Calculated properties

We ran HSE06 on TiTaNb₃C₄ (Cm) (remark: doubtful: it includes the strain energy of another functional's geometry) and found that its ΔE_f is -0.8 eV/atom.